Compound & Space group & Functional & Density of states N(E) averaged over approximately E$_F$ ± 0.4 eV [states/eV per atom] & Spin polarisation of the electronic states near the Fermi level [%] & Maximum spin magnetic moment on a single atom [μB] \\
\hline
NaLiCuF$_6$ & P$\bar{3}$1c & N12 & 0.347 & 80.37 & 0.437 \\